1. tetragonal CaMgP4Pb2 (#121): SCAN+rVV10 theoretical band gap 0.00 eV